DFT results

formula; space group; case; method; remark; result
aqueous cleavage of the Si-H bond of Si(OSiH3)(SiH3)2-H (a cluster model of silicon's native oxide) by HF with H3O⁺; -; 3 additional explicit water molecules, 1 M preassociated etchant, associative pathway; ωB97M-V/SMD//B3LYP-D4; this method missed its lab check; G_rel of the product complex (25 °C, reference: infinitely separated reactants) -63.6 kJ/mol
amorphous phase of In-Ga-Zn-O with 2:3:1 cation stoichiometry; -; "O atom (bonded to 1 In, 1 Ga and 1 Zn; 2.92 Å from the defect) at interstitial H (charge -1; as H on metal; nearest metals Zn at 1.7 Å, Zn at 2.0 Å, In at 2.4 Å, In at 2.8 Å and Ga at 3.6 Å)"; r²SCAN; "such values missed their lab check; a learned potential made the glass; usually not the lowest form at this charge; includes a lasting rearrangement of the glass"; "oxygen-17 quadrupolar coupling C_Q 4.67 MHz; quadrupole asymmetry parameter η 0.38"
hydrogen interstitial (H_i) in amorphous In-Zn oxide with In:Zn = 5:1; -; number of atoms: 174, sample index: 4; HSE06 + transition-state theory with r2SCAN prefactors; "a learned potential made the glass; the activation energy is too high, to judge by measurements"; "log D (base 10, D in cm²/s) for the +1 charge state at 100 °C -18.5; log D (base 10, D in cm²/s) for the +1 charge state at 200 °C -15.1; log D (base 10, D in cm²/s) for the +1 charge state at 300 °C -12.8"
alpha-Al₂O₃; #167; Hf(Al)–Ge(Al), most stable geometry for each charge state; DD-r2SCAN; not checked against measurements; "defect relaxation volume in charge state -2 at E_F = E_VBM 28.0 Å³; V_rel (q = -2, E_F = CBM) 11.9 Å³; strain derivative of the defect formation energy, dE_f/dε, for biaxial tension in the (001) plane, q = -2, E_F at the VBM -1214 meV/%; ∂E_form/∂ε for [100] uniaxial loading with free lateral relaxation, tensile strain positive, charge -2, Fermi energy at the VBM -428 meV/%"